Calculated properties

formula & space group & system & method & remark & result \\
\hline
Ir7Pt & Fm-3m & - & r²SCAN & - & formation energy 0.05 eV per atom \\
La3CuGeSe7 & P63 & - & TASK & - & calculated excess of the least direct gap over the band gap in TASK 0.03 eV \\
Zn8MoTe7O32 & C2 & (021) surface & r²SCAN & - & surface energy 0.83 J/m² \\
Hf3SnO8 & P-1 & - & HSEsol & - & volume 11.4 Å³ per atom \\
Sr2ScIrO6 & C2/m & - & r²SCAN & - & energy to give off O2 3.71 eV per molecule; mass that the first step gives off as O2 5.0 % \\
Ho6OsO12 & R-3 & - & r2SCAN+rVV10 & 4f levels left out & calculated band gap 0.23 eV \\
Mn24Fe5 & Fmm2 & - & r²SCAN & - & formation energy 0.12 eV per atom \\
Ga8Ta7VF48 & P1 & - & r²SCAN & - & density 4.28 g/cm³; energy above competing phases 84 meV/atom; cohesive energy 4.97 eV/atom \\
Ba3La8AuF32 & P1 & - & PBE0 & - & calculated band gap 3.65 eV \\
ZrNCl & R-3m & - & r2SCAN+D4 & - & shear modulus 23 GPa; Young's modulus 60 GPa \\
Tb2(CN2)3 & C2/m & - & HSE06 & 4f levels left out & calculated band gap 3.58 eV \\
Ti2Cd & I4/mmm & - & r²SCAN & - & shear modulus 39 GPa; Young's modulus 102 GPa \\
Ca2ZrO4 & P4122 & - & HSE06 & - & volume 14.8 Å³ per atom \\
Sc6SiSe5 & C2/m & neutral Se-site vacancy (V_Se), Se-rich & r²SCAN & - & formation energy 4.35 eV \\
CuAu-ordered Ga0.5Al0.5As & P-4m2 & - & HSE06 & - & volume 22.9 Å³ per atom \\
(101)-oriented ScCoSn surface & Pnma & - & r²SCAN & - & adsorption energy of whole NH3 in r2SCAN -1.16 eV \\
CuIn2PS2 & I-4m2 & Cu-site vacancy (V_Cu) & a hydrogen-like model (on r2SCAN+rVV10's band mass) & a hydrogen-like estimate & defect's acceptor level, above the valence-band top 0.05 eV; defect's deepest level, from the nearer band edge 0.05 eV \\
Zn16Se15Br & Cm & - & GGA-PBEsol & - & bulk modulus 58 GPa \\
(101)-oriented CeFe4Al8 surface & I4/mmm & - & r²SCAN & - & surface energy 1.80 J/m² \\
Sc5SbS4 & Immm & - & r²SCAN & - & volume 19.2 Å³ per atom \\
MnCo5Ge2 & I4/mmm & - & r²SCAN & - & shear modulus 74 GPa; Young's modulus 193 GPa \\
As4Se3 & Pnma & - & r²SCAN & - & electronic permittivity by r2SCAN 6.48 \\
(010)-oriented MnCoB surface & Fmmm & - & r²SCAN & - & surface energy 2.56 J/m² \\
CaAg6Al2 & P4/mmm & - & r²SCAN & - & shear modulus 24 GPa; Young's modulus 65 GPa \\